crystal  case  theory  remark  result
wurtzite gallium nitride  defect pair of a Fe-on-Ga substitution and a H interstitial defect, charge 0, spin 2, about Cs symmetry, nucleus: Ga with 4 N at 1.93 to 1.95 Å, 3.24 Å from the atom with the most spin, mean of 2 alike  HSE06 hybrid DFT  -  nuclear quadrupole coupling constant (NQCC) of gallium-69 -3.33 MHz; EFG asymmetry (V_xx − V_yy)/V_zz 0.70; N↑ − N↓ in the atom's Voronoi cell 0.009 electrons; s contribution to the site's PAW-sphere spin magnetisation 0.003 electrons; PAW-sphere p spin population of the atom 0.005 electrons; d-projected spin magnetization within the atom's PAW sphere 0.003 electrons
monoclinic gallium oxide  defect pair of a Si-on-Ga substitution and a vacancy on the Ga sublattice, charge -1, spin 1/2, on the Ga site with 4 O at a mean 1.84 Å and the Ga site with 4 O at a mean 1.84 Å, about Cs symmetry, nucleus: Ga with 6 O at 1.91 to 2.05 Å, 2.05 Å from the atom with the most spin, mean of 2 alike  r2SCAN on HSE06 geometries  this charge is never the stable one  nuclear quadrupole coupling constant (NQCC) of gallium-69 10.5 MHz; N↑ − N↓ in the atom's Voronoi cell -0.006 electrons